Computed values

carbon dioxide (P42/mnm, #136) (under an applied pressure of 6 GPa) was studied in MACE-MPA-0 (machine-learned potential) (remark: doubtful: it includes the strain energy of another functional's geometry), where its enthalpy difference with respect to the Cmce structure equals 14.43 meV/atom.